Computed values

pair of neutral B and Ir atoms in vacuum, lowest state found, impact parameter b = 0, vs. E_cm
functional: scalar-relativistic CCSD(T)
remark: not checked against measurements
closest-approach distance at 1000 eV: 0.4204 Å
closest-approach distance at 3000 eV: 0.2754 Å

β-phase Si3N4(0001) covered by 6.0 OH and 6.0 NH per nm², reaction O-H* + Ru(dmpd)2 → O-Ru(dmpd)* + Hdmpd (Ru(dmpd)2 = bis(2,4-dimethylpentadienyl)ruthenium), supercell area 1.50 nm², p_gas = 10 Pa
functional: transition-state theory on ωB97M-V//r²SCAN+rVV10
remark: r2SCAN+rVV10 missed its lab check on sticking probabilities; a lower path may exist; the saddle may be that of another motion; the slab has a lower form
E_a(from adsorbed state, 250 °C) in the Arrhenius rate law: 1.16 eV
log10(k/s⁻¹) from the adsorbed state at 250 °C: 1.7
log10 k_r (reverse reaction, k_r in s⁻¹) at 250 °C: 7.8
base-10 logarithm of the reactive sticking coefficient, 250 °C: -7.7

rutile-phase TiO2 containing 1 Ga and 1 V in place of Ti atoms per 8 formula units, lowest-energy configuration found, zero stress, space group P1
functional: LDA
remark: not checked against measurements
theoretical VBM–CBM gap: 1.66 eV

SiCl4/a-HfO2 (6.7 F nm⁻²), adsorbed as the whole molecule, 0.84 per square nanometre
functional: rev-vdW-DF2//r²SCAN+rVV10
remark: not checked against measurements; one small patch, and a learned potential made the glass; the surface is metastable, as it has a lower form; at best metastable, as a reacted form is lower in r2SCAN+rVV10
electronic adsorption energy ΔE_ads, exothermic negative: -0.60 eV

scandium-doped wurtzite AlN (25% of cation sites) with dopants filling consecutive basal planes in turn, Al36Sc12N48 supercell, cell relaxed to zero stress, no domain walls
functional: r²SCAN+rVV10
e33 (clamped-ion): -0.55 C/m²
internal-strain term of e33: 1.95 C/m²
C33 (clamped-ion): 398 GPa

the gas-phase dissociation SiMe(OSiH3)⁺ → SiMe⁺ + SiH3O
functional: ωB97M-V//ωB97X-D3(BJ)
remark: not checked against measurements
E_diss at 0 K: 4.29 eV

otherwise H-covered Si(001)-2×1, reaction Si3H8(g) → SiH(SiH3)2* + H* (dissociative adsorption) at neighbouring atoms of two dimers in one row (bare Si and bare Si), 2.36 nm² cell
functional: r²SCAN+rVV10
remark: this method missed its lab check on barriers; the saddle may be that of another motion
E_a from the adsorbed state: 0.05 eV
E_TS relative to separated reactants: -0.42 eV
reverse activation barrier E_a(rev): 2.36 eV
overall barrier height, largest energy difference between any state and a later, higher one: 0.05 eV

monoclinic P21/c Hf0.5Zr0.5O2 co-doped with Al (9.38%) and P (9.38%) on the cation sublattice, zero pressure, one Hf13Zr13Al3P3O64 SQS
functional: r²SCAN
remark: not checked against measurements
smallest of the three pseudocubic lattice parameters: 5.054 Å
length of the middle pseudocubic axis: 5.162 Å
max(a_pc, b_pc, c_pc): 5.354 Å